| Crystal | Space group | Functional | Mean atomic volume [A^3/atom] |
|---|---|---|---|
| Ca2Pt2GaSn3 | Cm | DFT-PBEsol | 21.4 |